First-principles data

| crystal | system | method | remark | initial-state O 1s core-level shift (CLS) from the mean O binding energy in the defect-free film [eV] | O 1s BE shift (initial state only, same atom, defective minus pristine) [eV] |
|---|---|---|---|---|---|
| a-InGaZnO4 | O atom (neighbours Zn at 1.87 Å (which has 4 O), Zn at 1.93 Å (5 O), Ga at 1.95 Å (5 O); 2.6 Å from the defect) at interstitial H (charge -1; as H on metal; nearest metals Ga at 1.8 Å, In at 1.9 Å, Ga at 2.7 Å, Zn at 3.0 Å and In at 3.1 Å) | DFT-r2SCAN | not checked against measurements; a learned potential made the glass; usually not the lowest form at this charge; without the cell's charged background, about 0.2 eV higher per unit of positive charge; with the core hole its sign may differ | -0.43 | -0.59 |